| Crystal | Symmetry | Case | Theory | Remark | Theoretical E$_{g}$ [eV] | experiment |
|---|---|---|---|---|---|---|
| SnPbGe$_{3}$Si | #8 | Cm ordered phase, 71% dissimilar pairs | WC | - | 0.0 | - |
| BeZnSe$_{2}$ | #26 | - | LMBJ | - | 3.6 | - |
| Y$_{2}$MnZrS$_{6}$ | #146 | - | DFT-HSE06 | - | 2.6 | - |
| D019 MoCo3 | P63/mmc | -0.5% biaxial strain in the (0001) plane | DFT-PBEsol | - | 0.0 | - |
| LaSc3As4S4 | Pm | - | DFT-HSE06 | - | 0.4 | - |
| Nb$_{6}$Fe$_{7}$ | #166 | pressurized to 2 GPa | DFT-PBEsol | - | 0.0 | - |
| Cd$_{2}$Hg$_{2}$Se$_{3}$Te | #156 | - | PBE0 | - | 0.8 | - |
| rutile MgF2 | P42/mnm | -3% biaxial strain in the (001) plane, other dimensions held | HSE06@PBE | - | 9.8 | unstrained MgF2 (P42/mnm): band gap 12.0 eV |
| TiRu$_{6}$Si$_{5}$ | #65 | - | DFT-HSE06 | - | 0.0 | - |
| C40 TiSi2 | P6222 | +1.5% uniaxial strain along [1-100] | DFT-HSE06 | - | 0.0 | unstrained TiSi2 (face-centred orthorhombic, Fddd): band gap 0 eV (a metal, no gap) |
| BiCo2F9 | P321 | - | DFT-PBEsol | - | 0.0 | - |
| RhGa | #198 | -2% (001) biaxial strain | DFT (LDA) | - | 0.0 | - |
| Zr$_{10}$CrW | #2 | -1.6% (001) biaxial strain | DFT-r2SCAN | - | 0.0 | - |
| Cu$_{4}$MgCd$_{3}$Bi$_{4}$ | #215 | - | DFT-HSE06 | - | 0.0 | - |
| AuSbO$_{2}$ | #194 | - | DFT-PBEsol | - | 0.0 | - |
| NbSnPtS$_{6}$ | #156 | shear strain of +2.25% between the [1$\bar{1}$00] and [11$\bar{2}$0] directions | DFT (LDA) | - | 0.0 | - |
| TiAs$_{4}$ | #65 | - | rVV10 | - | 0.0 | - |
| W$_{6}$InSn | #200 | lattice fixed to that of Nb$_{6}$InSn | DFT-PBEsol | - | 0.0 | - |
| CsTlTaCl6 | P3m1 | -1.5% biaxial strain in the (0001) plane | r2SCAN-L | - | 0.0 | - |
| Cr2ZrS4 | C2/m | spins alternating (001) planes | DFT-PBEsol | - | 0.0 | - |
| rhodium silicide (RhSi) | #12 | - | TPSS | - | 0.0 | - |
| Mg2In3MnS8 | R-3m | - | DFT-HSE06 | - | 0.0 | - |
| lanthanum yttrium oxide (LaYO$_{3}$) | #148 | +1.5% (11$\bar{2}$0) biaxial strain | DD-PBE0 | - | 6.2 | - |
| anorpiment (As2S3) | P-1 | at 2 GPa | HSE06+D3(BJ) | - | 2.4 | As2S3 (amorphous) at ambient pressure: optical gap 2.36 eV (298 K, Tauc gap) |
| SrAgO$_{2}$ | #65 | - | DFT-HSE06 | - | 0.0 | - |
| SrCaW$_{2}$O$_{8}$ | #82 | - | DFT-HSE06 | - | 5.9 | - |
| Mn$_{3}$Ga | #225 | - | LDA (VWN) | not the ground state | 0.0 | Mn3Ga (tetragonal DO22, I4/mmm): band gap 0 eV (a metal, no gap) |
| Nb$_{2}$V$_{2}$PdIn | #35 | -1.6% [010] uniaxial strain | DFT-PBEsol | - | 0.0 | - |
| rubidium chloride (RbCl) | #160 | - | DFT-HSE06 | - | 6.0 | RbCl (Fm-3m): band gap 8.3 eV |
| Cr$_{6}$FeNi$_{5}$ | #71 | - | DFT-r2SCAN | - | 0.0 | - |
| SrAu$_{3}$ | #166 | - | DFT-HSE06 | - | 0.0 | - |
| strontium astatide (SrAt$_{2}$) | #164 | - | HSE06+D3 | - | 3.8 | - |